When Ba$_{2}$PbS$_{3}$SrTe (Pm) is calculated with LDA (VWN) (remark: doubtful: it includes the strain energy of another functional's geometry), the energy of mixing from Ba2SrPbTe4 and Ba2SrPbS4 in the P2/m structure is 27.23 meV/atom.

When Cu2HgSiSe4 (I-42m) is calculated with r²SCAN (remark: doubtful: the gap is so narrow that the bands may be inverted), the electron effective mass is 0.05 electron masses.

When ordered Sc$_{0.4}$In$_{0.2}$Al$_{0.4}$N (R$\bar{3}$m) ((0001) plane strained biaxially by -1.2%) is calculated with r²SCAN, the lattice constant a is 3.048 Å, the lattice constant c is 38.06 Å, the density is 5.347 g/cm³, the mean distance to the nearest neighbour is 2.139 Å, the shortest distance from In to its first shell of neighbours is 2.282 Å and the longest distance from In to its first shell of neighbours is 2.282 Å.

When RbInC2O6 (R-3) is calculated with GGA-PBEsol, the volume is 14.0 Å³ per atom.

We ran mBEEF on HfCo3B (Pm-3m) and found that its formation energy is -0.37 eV per atom.

We ran r²SCAN on ordered KSe$_{0.75}$S$_{0.25}$ (P3m1) (remark: without LO-TO splitting) and found that its highest zone-center phonon is 357 cm⁻¹.

We ran SevenNet-l3i5 (machine-learned potential) on inverse Heusler Mn$_{2}$RuSn (F$\bar{4}$3m) ((111) plane strained biaxially by -1%) and found that its volume is 15.4 Å³ per atom.

When KO$_{2}$Rh (R3m) is calculated with GGA-PBEsol, the calculated smallest direct gap is 1.634 eV.

When BNbO$_{4}$ (F$\bar{4}$3m) is calculated with GGA-PBEsol (remark: doubtful), the hole mass (harmonic mean over directions) is 2.059 m_e.

When K$_{2}$NaNbSe$_{4}$ (I$\bar{4}$2m) is calculated with HSE, the calculated band gap is 2.38 eV.

We ran OFR2 on LiMgPdSn (F$\bar{4}$3m) and found that its calculated band gap is 0.00 eV.

When ClNa$_{2}$O$_{6}$Sc (R$\bar{3}$) is calculated with r²SCAN (remark: doubtful), the hole mass (harmonic mean over directions) is 2.814 m_e.

When Ba$_{3}$Zn (P4/mmm) is calculated with BEEF-vdW, the volume is 48.6 Å³ per atom.

We ran r²SCAN on B7N2P4As (R3m) and found that its density is 3.459 g/cm³, its mean distance to the nearest neighbour is 1.814 Å, its lattice constant a is 3.088 Å, its lattice constant c is 52.75 Å and its mean distance from the B site to its first shell of neighbours is 1.882 Å.

When InTiZr (I4mm) is calculated with GGA-PBEsol, the calculated band gap is 0.00 eV.

We ran GGA-PBEsol on Al$_{7}$As$_{5}$Sb$_{2}$ (I$\bar{4}$m2) (remark: doubtful) and found that its static dielectric constant is 12.3.

We ran GGA-PBEsol on Sc2NiPtSb2 (P-4m2) and found that its shear modulus (Hill average) is 63.32 GPa, its Young's modulus (Hill average) is 161.4 GPa, its highest zone-centre vibration of the computed cell is 273.0 cm⁻¹, its energy of mixing from ScPtSb and ScNiSb in the F-43m structure is 14.47 meV/atom, its Poisson's ratio (Hill average) is 0.275 and its longitudinal speed of sound in a polycrystal is 4.973 km/s.

We ran HSE06+D3(BJ) on α-O (C2/m) and found that its lowest optical phonon at the zone centre (negative if imaginary) is 28.83 cm⁻¹.

When AlMoV$_{4}$ (P4/mmm) (pressure: 6 GPa) is calculated with HSE, the lowest optical phonon at the zone centre (negative if imaginary) is 90.48 cm⁻¹.

We ran r2SCAN+rVV10 on InSY$_{2}$ (R$\bar{3}$m) (with the lattice vectors of Sc$_{2}$InS) (remark: doubtful) and found that its mean Fermi velocity is 4.877 10⁵ m/s.

We ran HSE on CuGaW$_{2}$ (Pmmm) (remark: without LO-TO splitting) and found that its highest zone-center phonon is 241 cm⁻¹.

We ran PET-OMat-S+D3(BJ) (machine-learned potential) on CdSSeSr (R3m) and found that its elastic constant C44 is 25.64 GPa, its Poisson's ratio (Hill average) is 0.330, its longitudinal speed of sound in a polycrystal is 4.100 km/s, its transverse speed of sound in a polycrystal is 2.067 km/s and its elastic Debye temperature is 237.1 K.

We ran GGA-PBEsol on GdNiO3 (R-3c) and found that its density of states within about 0.2 eV of the Fermi level is 0.371 states/eV per atom, its spin polarisation near the Fermi level is -16.84 %, its largest spin moment on one atom is 6.784 μB, its shear modulus (Hill average) is 70.46 GPa, its Young's modulus (Hill average) is 189.4 GPa and its elastic constant C11 is 305.8 GPa.

We ran r2SCAN+rVV10 on IrNiSnTi (I$\bar{4}$m2) (with the lattice vectors of TiIrRhSn) (remark: doubtful: the average over energy may be far from the value at the Fermi level itself, and can even change the other way) and found that its density of states within about 0.2 eV of the Fermi level is 0.264 states/eV per atom, its mean Fermi velocity is 2.462 10⁵ m/s and its spin polarisation near the Fermi level is 39.25 %.

We ran WC on Al$_{2}$CaTe$_{4}$ (P4/nbm) ((001) plane strained biaxially by +1%) and found that its volume is 30.7 Å³ per atom.

When Al$_{2}$GaO$_{7}$P (Cm) is calculated with LDA, the energy of mixing from Al3PO7 and Ga3PO7 in the R3m structure is 2.348 meV/atom.

When Ga$_{2}$PtRhTi$_{2}$ (P$\bar{6}$m2) (+2.4% (0001) biaxial strain, out-of-plane dimension fixed) is calculated with v2-sregTM, the density of states within about 0.2 eV of the Fermi level is 0.592 states/eV per atom.

When BrCl$_{5}$Cs$_{2}$Ge (I4mm) is calculated with HISS, the elastic constant C13 is 6.73 GPa, the elastic constant C33 is 14.23 GPa, the elastic constant C44 is 6.10 GPa, the Poisson's ratio (Hill average) is 0.268, the longitudinal speed of sound in a polycrystal is 2.216 km/s and the transverse speed of sound in a polycrystal is 1.247 km/s.

We ran HISS on Ba2Cu3S5 (Cmmm) (+2% biaxial strain in the (001) plane) (remark: doubtful: it relaxed to a cell whose proportions differ from the given one's by over 8%) and found that its volume is 25.6 Å³ per atom.

We ran GGA-PBEsol on ordered HfSi$_{0.5}$Ge$_{1.5}$N$_{4}$ (C2/m) and found that its shear modulus (Hill average) is 128.1 GPa, its Young's modulus (Hill average) is 320.9 GPa, its highest zone-centre vibration of the computed cell is 835.9 cm⁻¹, its energy of mixing from Si3Ge3N8 and Hf3Ge3N8 in the R-3m structure is 108.3 meV/atom, its Poisson's ratio (Hill average) is 0.253 and its longitudinal speed of sound in a polycrystal is 7.041 km/s.

We ran r²SCAN on Cd4MgSe5 (I-4m2) and found that its density is 5.096 g/cm³, its mean distance to the nearest neighbour is 2.632 Å, its lattice constant a is 4.316 Å, its lattice constant c is 30.40 Å and its mean distance from the Se site to its 4 nearest neighbours is 2.640 Å.

We ran PET-OMAD-S (machine-learned potential) on Cd$_{3}$PbS$_{4}$ (Cm) (remark: without LO-TO splitting) and found that its highest zone-center phonon is 308 cm⁻¹.